amorphous InGaZnO4 of low density (4.75 g/cm³), O atom (bonded to 2 In and 1 Zn; 3.17 Å from the defect) at interstitial H (charge -1; as H on metal; nearest metals In at 1.7 Å, Zn at 3.2 Å, Ga at 3.4 Å, Ga at 3.7 Å and Zn at 3.8 Å) by LAK on r2SCAN geometries (remark: such values missed their lab check; a learned potential made the glass; usually not the lowest form at this charge) → ¹⁷O quadrupolar coupling constant C_Q 4.59 MHz
amorphous indium gallium zinc oxide with an atomic ratio of In:Ga:Zn = 3:1:1, O atom (neighbours In at 2.07 Å (which has 4 O), In at 2.14 Å (6 O), In at 2.17 Å (6 O); 1.89 Å from the defect) at an O vacancy holding one H (charge +1; as H on metal; the missing O was bonded to 3 In; nearest metals In at 2.1 Å, In at 2.1 Å, In at 2.1 Å, Ga at 3.5 Å and In at 3.8 Å) by r²SCAN (remark: such values missed their lab check; a learned potential made the glass) → ¹⁷O quadrupolar coupling constant C_Q 4.48 MHz, electric-field-gradient (EFG) asymmetry η 0.65